{"formula": "InN:Ge (P63mc, [Ge] = 2.0×10²¹ cm⁻³, 6.25% of In sites)", "case": "neutral dopants in a periodic supercell, undoped r2SCAN lattice parameters", "xc": "r²SCAN", "remark": "not checked against measurements", "change from spin-orbit coupling in the Fermi level's depth in the band (undoped host with as many electrons in rigid bands) [eV]": -0.002}
{"formula": "Mg at the coincidence interface of Ir(111) with Ti-terminated TiN(111)", "case": "most stable site, one solute atom per 1.02 nm², matched at 16:13 surface cells, rotated by 13.9°, TiN strained by 0.8% and 0.8%", "xc": "r²SCAN", "remark": "an idealized interface, with no sites tried inside the TiN", "shortest Mg-Ir distance from the solute [Å]": 2.71, "Bader charge of the Mg solute [e]": 1.64, "Hirshfeld magnetic moment of the Mg solute [μB]": 0.00, "Voronoi volume of the Mg solute [Å³]": 14.7}
{"formula": "amorphous In-Ga-Zn oxide (In:Ga:Zn = 1:1:2)", "case": "Zn atom (bonded to 3 O; 3.65 Å from the defect) at interstitial H (charge +1; as a hydroxyl; nearest metals Zn at 2.4 Å, Zn at 2.6 Å, Ga at 2.6 Å, In at 2.8 Å and Ga at 2.8 Å)", "xc": "r²SCAN", "remark": "not checked against measurements; a learned potential made the glass; without the cell's charged background, about 0.2 eV higher per unit of positive charge; with the core hole its sign may differ", "initial-state Zn 1s binding-energy shift (relative to its element's mean in the defect-free film) [eV]": 0.58, "initial-state Zn 1s binding-energy shift (relative to the same atom without the defect) [eV]": 0.02}
{"formula": "4H-SiC", "sg": "P63mc", "case": "Re on Si's site, 4H polytype, charge +2, spin 1/2, on the quasi-cubic site of Si, about C1 symmetry, nucleus: Re with 4 C at 1.94 to 1.95 Å, part of the defect and with the most spin", "xc": "PBEsol on HSE06 geometries", "remark": "transition-metal guests' couplings missed their lab check; the orbital term is left out, and may be large", "axial ¹⁸⁷Re hyperfine coupling b (A∥ = a + 2b) [MHz]": -148}